Simulation summary

* fluorine-passivated Si(100)-2×1 surface with a single F on every dimer atom, O atom (in OH; bonded to H, and to Si of the surface; donating an H bond to O) of reacted H2O2 (split into 2 × OH (on Si)), θ = 0.85 nm⁻²: PBEsol ΔSCF on r2SCAN+rVV10 geometries (remark: not checked against measurements; other products may be lower) core-level O 1s binding-energy shift (relative to O bonded to H and O in gaseous H2O2) -3.20 eV